crystal & case & functional & remark & result \\
\hline
amorphous In-Ga-Zn-O (In:Ga:Zn = 1:1:2) & Zn atom (with a share of the trapped electrons; neighbours O at 1.93, 1.95 and 1.98 Å; nearest metal Ga at 2.47 Å; 1.49 Å from the defect) at an O vacancy (charge 0; the missing O was bonded to 2 Ga and 1 Zn; nearest metals Zn at 1.5 Å, Ga at 1.8 Å, Ga at 2.1 Å, Zn at 3.1 Å and Zn at 3.3 Å) & HSE06 on r2SCAN geometries & such values missed their lab check; a learned potential made the glass; includes a lasting rearrangement of the glass; the sign means little, as η is near 1 & ⁶⁷Zn quadrupolar coupling constant C_Q 17.2 MHz; quadrupolar asymmetry parameter ηQ 0.78 \\
amorphous In-Ga-Zn-O (In:Ga:Zn = 2:1:3) & Zn atom (bonded to 5 O at 2.00 to 2.17 Å), melt-quench model no. 5, without defects & LAK on r2SCAN geometries & such values missed their lab check; a learned potential made the glass & ⁶⁷Zn quadrupolar coupling constant C_Q 18.0 MHz \\
amorphous In-Zn oxide (In:Zn = 1:5) & Zn atom (bonded to 4 O; 3.32 Å from the defect) at an O vacancy (charge +2; the missing O was bonded to 4 Zn; nearest metals Zn at 1.9 Å, Zn at 2.0 Å, Zn at 2.1 Å, Zn at 2.9 Å and Zn at 3.3 Å) & LAK on r2SCAN geometries & such values missed their lab check; a learned potential made the glass & ⁶⁷Zn quadrupolar coupling constant C_Q -26.7 MHz \\
a-InZnO (In:Zn = 1:2) & Zn atom (bonded to 5 O; 3.70 Å from the defect) at an O vacancy holding one H (charge +1; as H on metal; the missing O was bonded to 5 Zn; nearest metals Zn at 1.9 Å, Zn at 2.0 Å, Zn at 2.1 Å, Zn at 2.4 Å and Zn at 2.5 Å) & r2SCAN meta-GGA & such values missed their lab check; a learned potential made the glass & ⁶⁷Zn quadrupolar coupling constant C_Q -32.2 MHz; quadrupolar asymmetry parameter ηQ 0.53 \\
a-GaZnO (Ga:Zn = 1:5) & Zn atom (bonded to 4 O; 2.47 Å from the defect) at interstitial H (charge +1; as a hydroxyl; nearest metals Zn at 2.4 Å, Zn at 2.5 Å, Zn at 2.5 Å, Zn at 2.6 Å and Zn at 2.8 Å) & LAK on r2SCAN geometries & such values missed their lab check; a learned potential made the glass; includes a lasting rearrangement of the glass & ⁶⁷Zn quadrupolar coupling constant C_Q 18.1 MHz \\
a-InZnO (In:Zn = 1:3) & Zn atom (bonded to 4 O; 3.59 Å from the defect) at interstitial H (charge +1; as a hydroxyl; nearest metals Zn at 2.3 Å, Zn at 2.4 Å, In at 2.6 Å, In at 2.8 Å and In at 2.9 Å) & HSE06 on r2SCAN geometries & such values missed their lab check; a learned potential made the glass & ⁶⁷Zn quadrupolar coupling constant C_Q 22.2 MHz \\
a-GaZnO (Ga:Zn = 1:1) & Zn atom (with a share of the trapped electrons; neighbours O at 1.99, 2.03 and 2.13 Å; nearest metal Zn at 2.63 Å; 1.54 Å from the defect) at an O vacancy (charge 0; the missing O was bonded to 1 Ga and 3 Zn; nearest metals Zn at 1.5 Å, Zn at 1.6 Å, Zn at 1.9 Å, Ga at 1.9 Å and Zn at 3.7 Å) & LAK on r2SCAN geometries & such values missed their lab check; a learned potential made the glass & ⁶⁷Zn quadrupolar coupling constant C_Q 24.0 MHz; quadrupolar asymmetry parameter ηQ 0.56 \\
amorphous In-Ga-Zn oxide (In:Ga:Zn = 5:1:6) & Zn atom (bonded to 4 O; 3.48 Å from the defect) at interstitial H (charge -1; as H on metal; nearest metals In at 1.8 Å, Ga at 2.2 Å, Zn at 2.6 Å, Zn at 2.7 Å and Ga at 2.9 Å) & r2SCAN meta-GGA & such values missed their lab check; a learned potential made the glass; usually not the lowest form at this charge; the sign means little, as η is near 1 & ⁶⁷Zn quadrupolar coupling constant C_Q 26.8 MHz; quadrupolar asymmetry parameter ηQ 0.94 \\
a-InZnO (In:Zn = 2:1) & Zn atom (bonded to 4 O; 2.41 Å from the defect) at interstitial H (charge +1; as a hydroxyl; nearest metals Zn at 2.4 Å, In at 2.5 Å, In at 2.6 Å, In at 2.7 Å and Zn at 2.8 Å) & HSE06 on r2SCAN geometries & such values missed their lab check; a learned potential made the glass & ⁶⁷Zn quadrupolar coupling constant C_Q 21.2 MHz \\
a-GaZnO (Ga:Zn = 1:2) & Zn atom (bonded to 4 O; 2.77 Å from the defect) at interstitial H (charge +1; as a hydroxyl; nearest metals Ga at 2.4 Å, Zn at 2.5 Å, Zn at 2.6 Å, Zn at 2.8 Å and Ga at 2.9 Å) & r2SCAN meta-GGA & such values missed their lab check; a learned potential made the glass; includes a lasting rearrangement of the glass & ⁶⁷Zn quadrupolar coupling constant C_Q 27.9 MHz; quadrupolar asymmetry parameter ηQ 0.59 \\
amorphous Ga-Zn oxide (Ga:Zn = 2:1) & Zn atom (bonded to 4 O; 3.78 Å from the defect) at an O vacancy holding one H (charge +1; as H on metal; the missing O was bonded to 3 Ga; nearest metals Ga at 1.6 Å, Ga at 2.7 Å, Ga at 3.2 Å, Ga at 3.4 Å and Zn at 3.4 Å) & r2SCAN meta-GGA & such values missed their lab check; a learned potential made the glass & ⁶⁷Zn quadrupolar coupling constant C_Q 24.6 MHz; quadrupolar asymmetry parameter ηQ 0.52 \\
amorphous In-Ga-Zn-O (In:Ga:Zn = 1:3:6) & Zn atom (bonded to 4 O; 3.49 Å from the defect) at an O vacancy holding two H (charge +2; as one H on metal and a hydroxyl; the missing O was bonded to 1 Ga and 3 Zn; nearest metals Ga at 1.6 Å, Zn at 2.1 Å, Zn at 2.1 Å, Zn at 2.6 Å and In at 3.4 Å) & HSE06 on r2SCAN geometries & such values missed their lab check; a learned potential made the glass & ⁶⁷Zn quadrupolar coupling constant C_Q 14.1 MHz \\